Calculated properties

According to r2SCAN+rVV10, SnSiF6 (R-3m) has an E_form of -3.07 eV per atom. According to r2SCAN meta-GGA, ZnAlSbTe (Pca21) has a total magnetic moment per atom of 0.00 μB/atom.